First-principles data

compound & case & theory & remark & thermodynamic energy threshold E$_{thr}$ at 0 K [eV] \\
\hline
dissociative ionization of gas-phase WClBr2 by electron impact to give WBr2⁺ + Cl + 2e⁻ & - & B2GP-PLYP-D3(BJ)//ωB97X-D3(BJ) & not checked against measurements & 12.25 \\
gas-phase EI fragmentation CF$_{2}$ICF$_{2}$I + e⁻ → [CF$_{2}$ICF$_{2}$]⁺ + I + 2e⁻ & parent molecule: tetrafluoro-1,2-diiodoethane & r2SCAN-D4//ωB97X-D3(BJ) & - & 10.47 \\
the gas-phase ion-pair formation e⁻ + MoCl2(CO)3 → MoCl(CO)3⁺ + Cl⁻ + e⁻ & - & PBE0-D3(BJ)//ωB97X-D3(BJ) & not checked against measurements; a ground state's spin is unsure & 7.95 \\
the gas-phase ion-pair formation e⁻ + GaMe3(PH3) → GaMe3⁻ + PH3⁺ + e⁻ & - & PBE0-D3(BJ)//ωB97X-D3(BJ) & not checked against measurements & 10.18 \\
gas-phase ion-pair formation e⁻ + Hf(CH2SiMe3)Cl3 → HfCl3⁻ + CH2SiMe3⁺ (rearranged) + e⁻ & - & PBE0-D3(BJ)//ωB97X-D3(BJ) & not checked against measurements & 8.69 \\
dissociative attachment process e + CHF$_{2}$CN → H + CF$_{2}$CN⁻ in the gas phase & parent molecule: difluoroacetonitrile & CCSD(T)//ωB97X-D3(BJ) & not checked against measurements & 2.16 \\
gas-phase dissociative electron attachment e⁻ + TiF2(NMe2) → TiF2⁻ + NMe2 & - & r2SCAN-D4//ωB97X-D3(BJ) & not checked against measurements & 2.83 \\
F⁻ + CoHF⁺ ion-pair channel of gas-phase CoHF$_{2}$ under electron impact & - & PBE0-D3(BJ)//ωB97X-D3(BJ) & not checked against measurements & 10.80 \\
the gas-phase dissociative electron attachment e⁻ + B(NCO)3 → B(NCO)2⁻ + NCO & - & r2SCAN-D4//ωB97X-D3(BJ) & not checked against measurements & 4.41 \\
the gas-phase ion-pair formation e⁻ + SeCl(SMe) → Se(SMe)⁺ + Cl⁻ + e⁻ & - & B2GP-PLYP-D3(BJ)//ωB97X-D3(BJ) & not checked against measurements & 7.23 \\
gas-phase EI fragmentation AsOCl$_{2}$ + e⁻ → [AsOCl]⁺ + Cl + 2e⁻ & - & ωB97M-V//ωB97X-D3(BJ) & not checked against measurements & 11.91 \\
the gas-phase ion-pair formation e⁻ + AsEt → As⁻ + C2H5⁺ + e⁻ & - & PBE0-D3(BJ)//ωB97X-D3(BJ) & not checked against measurements & 9.64 \\
the gas-phase dissociative ionization e⁻ + CF3OH → CF2OH⁺ + F + 2 e⁻ & parent molecule: trifluoromethanol & CCSD(T)//ωB97X-D3(BJ) & - & 13.27 \\
dissociative electron attachment to gas-phase Si(OH)$_{4}$ producing Si(OH)$_{3}$⁻ and OH & - & PBE0-D3(BJ)//ωB97X-D3(BJ) & not checked against measurements & 4.42 \\
the gas-phase dissociative ionization e⁻ + HNMe2 → CH2NHMe⁺ + H + 2 e⁻ & parent molecule: dimethylamine & r2SCAN-D4//ωB97X-D3(BJ) & - & 9.68 \\
gas-phase dissociative electron attachment e⁻ + SH(NEtMe) → S(NEtMe)⁻ + H & - & CCSD(T)//ωB97X-D3(BJ) & not checked against measurements & 1.65 \\
gas-phase dissociative ionization e⁻ + BH(NMe2)2 → B(NMe2)2 + H⁺ + 2 e⁻ & - & PBE0-D3(BJ)//ωB97X-D3(BJ) & not checked against measurements & 17.95 \\
gas-phase dissociative ionization e⁻ + ScH(vinyl)2 → Sc(vinyl)2 + H⁺ + 2 e⁻ & - & r2SCAN-D4//ωB97X-D3(BJ) & not checked against measurements & 16.69 \\
the gas-phase dissociative electron attachment e⁻ + SiH(SH) → SiH + SH⁻ & - & r2SCAN-D4//ωB97X-D3(BJ) & not checked against measurements & 1.60 \\
ionizing collision of an electron with a free TaOCl$_{3}$ molecule producing TaOCl$_{2}$ + Cl⁺ + 2e & - & CCSD(T)//ωB97X-D3(BJ) & not checked against measurements & 17.73 \\
gas-phase dissociative electron attachment e⁻ + SnMeCl → SnCl + CH3⁻ & - & ωB97M-V//ωB97X-D3(BJ) & not checked against measurements & 2.32 \\
gas-phase dissociative electron attachment e⁻ + AsCl2(OtBu) → AsCl2 + OtBu⁻ & - & B2GP-PLYP-D3(BJ)//ωB97X-D3(BJ) & not checked against measurements & 1.39 \\
dissociative (e,2e) ionization of gas-phase Hf(NH$_{3}$) to NH$_{3}$⁺ and neutral Hf & - & CCSD(T)//ωB97X-D3(BJ) & not checked against measurements; an atom's spin-orbit lowering may be too small & 10.71 \\
ionizing collision of an electron with a free VOBr$_{2}$ molecule producing VBr$_{2}$ + O⁺ + 2e & - & ωB97M-V//ωB97X-D3(BJ) & not checked against measurements; unsure, as CCSD(T) disagrees & 19.23 \\